Compound  Space group  Case  Functional  Remark  Result
HfZrO4  Pc  O monovacancy adjacent to a Ga dopant on a Hf site, on the O sublattice with 2 Hf and 1 Zr neighbours, average bond length 2.11 Å, total magnetization 1 μB for q = +2 and 0 μB for q = +1  DFT-HSE06  such values missed their lab check  effective mode energy in charge state +2, one-dimensional +2/+1 configuration coordinate 27 meV; Franck–Condon energy E_FC in final charge state +1, from the ground-state geometry of initial charge state +2 1.42 eV; Huang–Rhys factor for lattice relaxation after the charge-state change +2 → +1, evaluated in charge state +1 40; effective mode energy in charge state +1, one-dimensional +2/+1 configuration coordinate 31 meV; full width at half maximum of the emission band at 0 K for electron capture at charge +2 0.55 eV
sphalerite ZnSe  -  Zn monovacancy, spin magnetic moments of 0 and 1 μB in charge states 0 and -1, respectively, metastable in charge state -1  DD-r2SCAN  one vibration describes it poorly; such values missed their lab check  effective mode energy in charge state 0, one-dimensional 0/-1 configuration coordinate 25 meV; Huang–Rhys factor for lattice relaxation after the charge-state change 0 → -1, evaluated in charge state -1 99; effective mode energy in charge state -1, one-dimensional 0/-1 configuration coordinate 21 meV